DFT results

* tetragonal Pd₅SnSe₂ (No. 139), two-dimensional structure, N = 2 layers: BEEF-vdW cleaving energy 0.26 J m-2
* monoclinic Ag₂BrCl₃ (No. 6), two-dimensional structure, N = 5 layers: DFT-LDA cleaving energy 0.25 J m-2